First-principles data

We ran HSE06 on a F–H defect pair (F_i–H_i) in m-ZrO2 (charge -1, spin 1/2, about C1 symmetry, nucleus: Zr with 7 O at 2.06 to 2.23 Å, 3.42 Å from the atom with the most spin) (remark: not checked against measurements; this charge is never the stable one) and found that its C_Q(⁹¹Zr) is -25.7 MHz and its quadrupolar asymmetry parameter η_Q is 0.56.